{"compound": "hydroxylated monoclinic HfO2(-111) surface (2.3 terminal OH/nm², 2.3 bridging OH/nm²)", "system": "C atom (in C4H12NSi; bonded to 2 H, N and C; one of 2 alike) of the adsorbed product of the step O-H* + SiH2(NEt2)2 → O-SiH2(NEt2)* + HNEt2, coverage 0.76 × 10¹⁴ cm⁻²", "method": "r2SCAN+rVV10", "remark": "the product may have lower forms", "C–H bond length [Å]": 1.09, "C–N bond length [Å]": 1.51, "length of the C–C bond [Å]": 1.52, "vertical position with respect to the top non-H surface atom prior to adsorption [Å]": 1.2}